Computed values

| crystal | case | theory | remark | Arrhenius activation energy of the reaction from the adsorbed state (250 °C) [eV] | log10 of the rate constant of the reaction from the adsorbed state in s⁻¹ (250 °C) | log10 of the reaction probability per collision (250 °C) |
|---|---|---|---|---|---|---|
| a-HfO2 with a surface OH coverage of 6.7 per nm² | reaction O-H* + HfCl4 → O-HfCl3* + HCl at a full inhibitor layer of 1-hexyne (bound by BuCCH + OH* → C6H9* + H2O; 5.0 per nm²), less one molecule per cell,, 10 Pa gas pressure, 1.19 nm² cell | transition-state theory on optB88-vdW//r2SCAN+rVV10 | not checked against measurements; from a constrained structure, not a true saddle; one patch of a glass that a learned potential made; the true top may be higher; with estimated vibrations | 0.40 | 7.5 | -2.5 |